{"formula": "SrPtO3", "sg": "#63", "xc": "HSE06", "remark": "doubtful", "directionally averaged hole effective mass (harmonic mean) [mₑ]": 1.875}